Calculated properties

| compound | system | theory | remark | lg θeq for molecular adsorption at 250 °C, with no reactions considered |
|---|---|---|---|---|
| methylated a-SiO2 slab modeling SiOCH, bearing 2.8 Si-CH3 groups and 1.4 OH groups per nm² | RuO4 adsorbed on a full inhibitor layer of bis(dimethylamino)dimethylsilane (bound by SiMe2(NMe2)2 + H* → SiC4H12N* + C2H7N; 0.7 per nm²), 1.45 nm² periodic slab, gas held at 10 Pa | transition-state theory on HSE06-D3(BJ)//r2SCAN+rVV10 | not checked against measurements; one patch of a glass that a learned potential made; the slab may have a lower form; with estimated vibrations | -7.6 |